Calculations on La2Zr2O5Te2 (I4/mmm) (at 9 GPa) with DFT-HSE06 yield a unit-cell parameter a of 4.044 Å, a c-axis lattice parameter of 25.10 Å, a mass density of 6.435 g/cc, an average distance from each atom to its closest neighbor of 2.309 Å, a shortest Zr–neighbor distance in the first coordination shell of 1.911 Å and a longest center-to-vertex distance in the Zr coordination polyhedron of 2.078 Å.

Calculations on ordered Cd0.8Zn0.2S0.2Te0.8 (R3m, no. 160) with Stillinger-Weber (force field) yield an elastic stiffness c44 of 19.83 GPa, a Voigt-Reuss-Hill Poisson ratio ν_VRH of 0.297, a polycrystalline longitudinal sound velocity of 3.702 km/s, a S-wave velocity of the polycrystalline material of 1.988 km/s and a Debye temperature from elastic wave velocities of 210.8 K.